Calculated properties

| Formula | Space group | Case | Functional | Volume [Å³ per atom] |
|---|---|---|---|---|
| YAgSe<sub>2</sub> | C2/m | - | DFT (LDA) | 24.2 |
| ordered Si<sub>0.5</sub>Ge<sub>0.1</sub>Sn<sub>0.4</sub> | R3m | 1 GPa | DFT (r2SCAN) | 25.6 |
| InGaSeTe | P3m1 | -0.5% biaxial strain parallel to (0001) | DFT (LDA) | 28.1 |
| Cu3AsSe4 | P-43m | - | HSE12 | 21.6 |
| Sr<sub>3</sub>Zn<sub>3</sub>BiAs<sub>2</sub>H<sub>3</sub> | R3 | 2.5 GPa | hybrid DFT (HSE06) | 19.1 |
| Ag<sub>2</sub>ZnPbS<sub>4</sub> | I-4 | - | SevenNet-0 (machine-learned potential) | 24.4 |
| TiIr<sub>7</sub> | Fm-3m | - | optB88-vdW | 14.6 |
| Mg<sub>2</sub>Cd<sub>2</sub>BeTe<sub>5</sub> | R3m | - | DFT (r2SCAN) | 32.1 |
| OsIr<sub>3</sub> | Cmmm | - | BEEF-vdW | 14.5 |
| BaSrCu<sub>2</sub>Cr<sub>2</sub>As<sub>4</sub> | C222 | - | SevenNet-l3i5 (machine-learned potential) | 21.3 |
| CsHgInF<sub>6</sub> | P312 | - | MS-B86bl | 23.3 |
| SrYSi | P4/nmm | - | AM05 | 29.6 |